Computed values

Formula	Space group	Case	Theory	Remark	Result	observed
Sr₂Rh₅Zn₅	Pmmm	Bᵢ⁰ center, 24-atom supercell	r²SCAN+D3(BJ)-ATM+SOC	-	density of electronic states g(E) within roughly 0.4 eV on either side of the Fermi level 0.495 states/eV per atom	-
(001)-oriented LaCuGe₂ surface	Cmcm	slab thickness = 6.3 Å	DFT-r2SCAN	-	specific surface energy 1.07 J/m^2	-
YPt₂Ge	Pnma	Si_Ge center, 1 of 8 replaced	vdW-DF-cx	doubtful: it includes the strain energy of another functional's geometry	substitutional energy -0.69 eV	-
(110)-oriented Y₂NiZn surface	P4/mmm	slab thickness = 9.7 Å	DFT (LDA)	-	electron work function 3.46 eV	-
LuBiO₄	C2/c	V_Lu⁰ center, 24-atom supercell	AM05	-	total magnetization of the cell 3 μ_B; largest on-site spin moment 0.735 μ_B	-
A15 Mo3Pt	Pm-3n	-	DFT-r2SCAN	-	lattice parameter a 4.985 angstrom	a = 4.989 Å (A15)
MgH2OCl2	Pnma	(100) surface, 4.4 Å film	N12-SX	-	conduction band minimum below the vacuum level 2.01 eV	-
Zr₃Se₂Te₄	P-3m1	As_Se center, 1 of 8 replaced	r²SCAN+D3(BJ)	-	substitutional energy 1.80 eV	-
TaNb₂N₃	P-3m1	V_N⁰ center (site 1 of 4), 48-atom cell, chemical potentials of the pure elements	DFT-r2SCAN	-	E_f 3.29 eV	-
(101)-oriented BaRh₂Ge₂ surface	I4/mmm	slab thickness = 7.9 Å	DFT (LDA)	doubtful: it includes the strain energy of another functional's geometry	specific surface energy 1.39 J/m^2	-
(010)-oriented Cu₂CdGeSeTe₃ surface	Cm	slab thickness = 4.3 Å	DFT-HSE06	-	average nearest-neighbor distance ⟨d_NN⟩ 2.463 angstrom; film thickness measured between the outermost atomic centers 4.232 angstrom; minimum distance between any two atoms 2.343 angstrom	-
CoNiCu₂	P3m1	V_Cu⁰ center (next to 3 Co and 9 Cu), 36-atom supercell	MS-B86bl	-	density of electronic states g(E) within roughly 0.4 eV on either side of the Fermi level 0.696 states/eV per atom; spin polarisation near the Fermi level -52.61 %; total magnetization of the cell 21.92 μ_B; largest on-site spin moment 1.892 μ_B	-
BiIn₂SbTe₆	Pm	sheet, 1 layer thick	rVV10	doubtful	conduction band minimum below the vacuum level 4.91 eV	-
(010)-oriented Sc₆IrCo₅ surface	Cmmm	slab thickness = 13.1 Å	r²SCAN+rVV10	-	electron work function 4.12 eV	-
(100)-oriented Ir₃Zn₇ surface	C2/m	slab thickness = 6.7 Å	DFT-PBEsol	-	specific surface energy 1.97 J/m^2	-
(110)-oriented CaMgYZn surface	F-43m	slab thickness = 10.4 Å	AM05	doubtful: it includes the strain energy of another functional's geometry	specific surface energy 1.01 J/m^2	-
NbNi4	Imma	(100) surface, 7.6 Å film	DFT-r2SCAN	-	density of electronic states g(E) within roughly 0.2 eV on either side of the Fermi level 0.960 states/eV per atom	-
Zn4S3Te	I-42m	-	PBEsol+D3(BJ)+U	-	conduction-band effective mass 0.18 m_e	-
(100)-oriented UOS surface	P4/nmm	slab thickness = 9.4 Å	DFT-PBEsol	-	average nearest-neighbor distance ⟨d_NN⟩ 2.386 angstrom; film thickness measured between the outermost atomic centers 8.795 angstrom; minimum distance between any two atoms 2.108 angstrom	-
NiAg2Zn5	I4/mmm	neutral Zn vacancy (13-fold site), 32-atom cell	DFT-PBEsol	-	density of electronic states g(E) within roughly 0.4 eV on either side of the Fermi level 0.274 states/eV per atom	-
SnGe9Si2	Cm	Ga substituting for Ge (site 4 of 9), 1 in 27	DFT-PBEsol	-	substitutional energy 0.14 eV	-
(11-20)-oriented Li₆NCl₃ surface	P-3m1	slab thickness = 3.6 Å	DFT-HSE06	-	theoretical direct band gap 2.242 eV	-
(100)-oriented SrGaN surface	P4/nmm	slab thickness = 9.4 Å	DFT-r2SCAN	-	specific surface energy 1.02 J/m^2	-
(010)-oriented GdScO₃ surface	P2₁/m	slab thickness = 7.7 Å	DFT-PBEsol	-	largest on-site spin moment 6.843 μ_B	-
Cu4Ni2SiGeO10	Cm	-	r²SCAN+rVV10	-	largest on-site spin moment 1.696 μ_B	-
Sr₂Sc₄SO₇	C2/m	-	DFT-PBEsol	-	conduction-band effective mass 0.80 m_e	-
KLaFe₂O₆	P4/mmm	K_La⁰ center, 40-atom supercell	DFT-r2SCAN	-	density of electronic states g(E) within roughly 0.4 eV on either side of the Fermi level 0.194 states/eV per atom; spin polarisation near the Fermi level 5.64 %; largest on-site spin moment 3.175 μ_B	-
Sn₃PtS₈	P2/m	sheet, 1 layer thick	r²SCAN+D3(BJ)	-	conduction band minimum below the vacuum level 4.83 eV	-
NaAcTe₂	-	(11-20) film, parent-cubic {110} orientation, thickness of about 9 Å, with replacement of the outermost actinium by antimony	DFT-PBEsol	-	average nearest-neighbor distance ⟨d_NN⟩ 3.012 angstrom; thickness t measured between outermost atomic centres 7.151 angstrom; nearest-neighbour distance from a substitution site to the rest of the slab 2.875 angstrom	-
MgPd2Ga	P63/mmc	neutral Pd-on-Ga antisite, 32-atom cell, from the pure elements	TM	doubtful: it includes the strain energy of another functional's geometry	E_f 1.49 eV	-
cubic perovskite SrSiO₃	-	Re_Si center, 1 of 8 replaced	HISS	-	theoretical widest band gap in the vicinity of the Fermi level 4.214 eV; theoretical HOMO-LUMO gap 4.214 eV; total magnetization of the cell 3 μ_B; largest on-site spin moment 1.729 μ_B	-
LiBa₃Ru₂O₉	P-3m1	Liᵢ⁰ center, 30-atom cell, chemical potentials of the pure elements	AM05	doubtful: it includes the strain energy of another functional's geometry	E_f -1.14 eV	-